Compound	Symmetry	Method	Result	measured
mercury sulfide	I-43m	r2SCAN+rVV10	ΔH_f -0.05 eV atom⁻¹	HgS (P3121): formation enthalpy -58.2 kJ/mol, or -0.302 eV/atom (298 K, red form)
Cu15Al4Si	P4/mmm	r²SCAN	⟨q_Bader⟩(Cu) -0.43 e; ⟨q_Bader⟩(Al) 1.61 e; ⟨q_Bader⟩(Si) 0.01 e	-
Mn2Fe2NiIrGa2	P-4m2	r²SCAN	bare plasma frequency ω_pl 2.63 eV; rms band velocity at the Fermi level 2.28 ×10⁵ m/s; electrical resistivity times electron MFP 19.0 ×10⁻¹⁶ Ω m²; lowest free-carrier plasma energy 1.09 eV; maximum plasma frequency 3.13 eV; product of bulk resistivity and mean free path (ρ_0λ) along the optimal axis 13.9 ×10⁻¹⁶ Ω m²	-
CrCo2B4	Immm	r²SCAN	shear modulus G 187 GPa; tensile modulus 464 GPa; Poisson's ratio ν 0.24; density 6.69 g cm⁻³; incompressibility K 295 GPa; universal anisotropy index A^U 0.07	-
Ca2Pd6As3	P-62m	r²SCAN	size of the As NMR quadrupolar coupling C_Q 13.8 MHz; highest zero-field quadrupole resonance frequency of the As nuclei 7.62 MHz	-
Sc3Zr2Al	Cmmm	r²SCAN	σ_abs/V for a small spherical nanoparticle in water at λ = 400–700 nm 18 μm²/μm³; σ_abs/V for a small spherical nanoparticle in water at λ = 700–1350 nm 4.2 μm²/μm³	-
Ca2IrPd3Ge4	P-4m2	r²SCAN	per-atom electron population of the occupied Ir(5d) states 8.2; mean energy of the filled iridium 5d states measured from the Fermi level -3.17 eV; per-atom electron population of the occupied Pd(4d) states 9.3; mean energy of the filled palladium 4d states measured from the Fermi level -3.83 eV; per-atom electron population of the occupied Ge(4s) states 1.5; mean energy of the filled germanium 4s states measured from the Fermi level -8.99 eV	-
Ni4Au2Si7	C2/m	r²SCAN	shortest Ni–Si distance 2.25 Å; shortest Au–Si distance 2.53 Å	-
BiCoRhO6	P312	r2SCAN+U	C11 274 GPa; C12 103 GPa; C13 75.3 GPa; C33 130 GPa; C44 91.6 GPa; C15 10.9 GPa	-
CsK2Te2	P21/m	r2SCAN+rVV10	per-atom electron population of the occupied Cs(5p) states 6.0; mean energy of the filled cesium 5p states measured from the Fermi level -10.04 eV; per-atom electron population of the occupied K(3p) states 6.0; mean energy of the filled potassium 3p states measured from the Fermi level -14.95 eV; per-atom electron population of the occupied Te(5s) states 1.9; mean energy of the filled tellurium 5s states measured from the Fermi level -10.51 eV	-
Ra4Pd	P2/m	r2SCAN+rVV10	energy width ΔE of the hyperbolic window 0.00 eV; mean imaginary part of the interband dielectric function from 800 to 2500 nm 24	-
ScPt3Zn2	P4/mmm	r²SCAN	DOS at the Fermi level (SOC included) 0.27 per eV per atom; atomization energy per atom with SOC 4.55 eV atom⁻¹	-